According to r2SCAN+rVV10, AgAs2In3Te2 (P-4m2) has a crystallographic density Dx of 5.80 g cm⁻³, a signed distance to the hull of all other phases (positive above) of 10 meV atom⁻¹ and a crystal binding energy relative to isolated atoms of 3.11 eV atom⁻¹.
According to r2SCAN+rVV10, Cu2TaPdTe4 (P-42m) has a crystallographic density Dx of 7.36 g cm⁻³, a signed distance to the hull of all other phases (positive above) of 62 meV atom⁻¹, a crystal binding energy relative to isolated atoms of 4.16 eV atom⁻¹ and an electronic density of states at the Fermi level N(EF) of 0.90 per eV per atom.
At the r2SCAN+rVV10 level, cubic AlAs (no spin) shows a crystallographic density Dx of 3.72 g cm⁻³ and a crystal binding energy relative to isolated atoms of 4.01 eV atom⁻¹. In the lab, AlAs (F-43m) shows a cohesive energy of 178 kcal/mol. In the lab, AlAs (zincblende, F-43m) shows a density of 3.76 g/cm³.
At the r2SCAN level, In24Al12ON36 (P1) (no spin) shows a crystallographic density Dx of 6.05 g cm⁻³ and a crystal binding energy relative to isolated atoms of 4.36 eV atom⁻¹.
According to r2SCAN+rVV10, luzonite-type In3GaAs4 (P-43m) has a crystallographic density Dx of 5.56 g cm⁻³, a signed distance to the hull of all other phases (positive above) of 15 meV atom⁻¹ and a crystal binding energy relative to isolated atoms of 3.27 eV atom⁻¹.
According to r2SCAN+rVV10, ScZr7N8 (C2/m) has a crystallographic density Dx of 6.94 g cm⁻³, a signed distance to the hull of all other phases (positive above) of 11 meV atom⁻¹, a crystal binding energy relative to isolated atoms of 7.34 eV atom⁻¹ and an electronic density of states at the Fermi level N(EF) of 0.29 per eV per atom.
At the r2SCAN+rVV10 level, AgCs2F12In3 (R-3m) shows a crystallographic density Dx of 4.81 g cm⁻³, a signed distance to the hull of all other phases (positive above) of 42 meV atom⁻¹ and a crystal binding energy relative to isolated atoms of 4.00 eV atom⁻¹.
At the r2SCAN level, C2FeHo (Amm2) shows a crystallographic density Dx of 8.39 g cm⁻³, a signed distance to the hull of all other phases (positive above) of 26 meV atom⁻¹ and an electronic density of states at the Fermi level N(EF) of 0.37 per eV per atom.
According to PBEsol, Ti5Hg2C3 (R-3m) has a crystallographic density Dx of 8.34 g cm⁻³, a signed distance to the hull of all other phases (positive above) of -13 meV atom⁻¹ and an electronic density of states at the Fermi level N(EF) of 0.41 per eV per atom.
According to r2SCAN+rVV10, OsTe2Th3 (C2/m) has a crystallographic density Dx of 10.26 g cm⁻³, a signed distance to the hull of all other phases (positive above) of -37 meV atom⁻¹, a crystal binding energy relative to isolated atoms of 6.46 eV atom⁻¹ and an electronic density of states at the Fermi level N(EF) of 0.80 per eV per atom.
According to r2SCAN, Be5Se2Te3 (C2) has a crystallographic density Dx of 4.78 g cm⁻³, a signed distance to the hull of all other phases (positive above) of 28 meV atom⁻¹ and a crystal binding energy relative to isolated atoms of 3.71 eV atom⁻¹.
At the r2SCAN+rVV10 level, α-Al4C4Si shows a crystallographic density Dx of 3.05 g cm⁻³, a signed distance to the hull of all other phases (positive above) of 51 meV atom⁻¹ and a crystal binding energy relative to isolated atoms of 5.83 eV atom⁻¹. Measurements on Al4C4Si (P63mc) find a density of 3.03 g/cm³ (hexagonal).
According to r2SCAN, GeSi3O8 (P3221) has a crystallographic density Dx of 3.07 g cm⁻³, a signed distance to the hull of all other phases (positive above) of 22 meV atom⁻¹ and a crystal binding energy relative to isolated atoms of 6.08 eV atom⁻¹.
At the r2SCAN level, K5(CN2)3 (Im-3m) shows a crystallographic density Dx of 2.08 g cm⁻³, a signed distance to the hull of all other phases (positive above) of 67 meV atom⁻¹, a crystal binding energy relative to isolated atoms of 4.46 eV atom⁻¹ and an electronic density of states at the Fermi level N(EF) of 0.82 per eV per atom.
At the r2SCAN level, Ba2O3Pb (P21/c) shows a crystallographic density Dx of 6.97 g cm⁻³, a signed distance to the hull of all other phases (positive above) of 4 meV atom⁻¹ and a crystal binding energy relative to isolated atoms of 4.86 eV atom⁻¹.
At the r2SCAN+U level, Cu2MgO8V2 (P-1) shows a crystallographic density Dx of 4.06 g cm⁻³ and a signed distance to the hull of all other phases (positive above) of 64 meV atom⁻¹.